{"formula": "interstitial In in amorphous TaC", "case": "starting positions at the largest voids, after relaxation, mean over sites", "xc": "r2SCAN meta-GGA", "remark": "a learned potential made the glass", "q_Bader(In) at the energy minimum [e]": 0.39, "Bader volume of In at rest [Å^3]": 17.4, "In magmom, relaxed site [μB]": 0, "nearest-neighbour distance from In at its equilibrium position [Å]": 2.29}
{"formula": "InP", "case": "(C_P–S_P) defect complex, net charge 0 e", "xc": "r2SCAN meta-GGA", "QTAIM charge of a single In atom 1.4 Å away from the defect centre [e]": 0.94, "average partial charge from Bader analysis of 2 indium atoms 3.0 Å away from the defect center [e]": 0.90, "average partial charge from Bader analysis of 2 indium atoms 3.4 Å away from the defect center [e]": 0.88, "average partial charge from Bader analysis of 4 phosphorus atoms 3.5 Å away from the defect center [e]": -0.83, "QTAIM charge of a single In atom 4.1 Å away from the defect centre [e]": 0.89, "QTAIM charge of a single In atom 4.5 Å away from the defect centre [e]": 0.89}
{"formula": "a-InGaZnO4 with OH coverage of 6.9 nm⁻²", "case": "surface In atom (bonded to 4 O; 1.2 Å below the adsorbate-free surface's top heavy atom) beside the adsorbed product of the step O-H* + O-ZnEt* → (O)2Zn* + C2H6 (earlier: ZnEt2 binds at O-H and loses Et as C2H6), areal coverage of 0.86 per square nanometer", "xc": "r2SCAN on r2SCAN+rVV10 geometries", "remark": "one small patch, and a learned potential made the glass; the surface is metastable, as it has a lower form; the product may have lower forms", "ground-state partial charge on In from Bader analysis [e]": 1.86, "final-state Bader charge of In, including the core-hole charge [e]": 2.28}